{"formula": "La2MnPdO6", "sg": "R-3", "case": "transition: Curie", "xc": "PBE force theorem", "Curie-Weiss temperature ΘCW from force-theorem exchange parameters [K]": 564}